Calculated properties

formula  system  theory  remark  reaction energy ΔE for V_O (charge 0) + ½F₂ → filled site (charge +1) with E_F at the conduction band minimum (negative if favourable) [eV]  reaction energy ΔE for V_O (charge +2) + ½F₂ → filled site (charge +1) with E_F at the conduction band minimum (negative if favourable) [eV]
F on O's site in amorphous InGaZnO4 of low density (4.75 g/cm³)  at an O site originally bonded to Ga at 1.88 Å, Zn at 2.01 Å, In at 2.26 Å, In at 2.45 Å  r²SCAN  a learned potential made the glass; not checked against measurements; one site in one model  -4.86  -4.62